Computed values

| Crystal | System | Functional | Remark | Core-level F 1s binding energy (from the vacuum level of the adsorbate-free surface, calibrated to one measured line) [eV] |
|---|---|---|---|---|
| amorphous Al2O3 with 7.2 OH groups/nm² | F atom (bonded to C, and to Al of the surface) of intact adsorbed CH3F, coverage 0.90 per nm² | r2SCAN ΔSCF on r2SCAN+rVV10 geometries | its lab check passed, but had no case like this; one small patch, and a learned potential made the glass; the surface is metastable, as it has a lower form | 693.29 |